Simulation summary

Q: What does HSE06 on r2SCAN geometries give for an O atom (neighbours Zn at 2.03 Å (which has 5 O), In at 2.16 Å (5 O), Zn at 2.17 Å (5 O), In at 2.27 Å (5 O); 2.69 Å from the defect) at interstitial H (charge -1; as H on metal; nearest metals In at 1.9 Å, In at 2.0 Å, Zn at 3.3 Å, Zn at 3.3 Å and Ga at 3.3 Å) in InGaZnO$_{4}$ in the amorphous phase (remark: such values missed their lab check; a learned potential made the glass; usually not the lowest form at this charge)?
A: The electric quadrupole coupling constant C_Q of the O-17 nucleus is 4.77 MHz and the electric-field-gradient (EFG) asymmetry η is 0.13.